Simulation summary

We ran LDA on CdPbS2 (space group R3m) and found that its volume is 28.3 Å3/atom.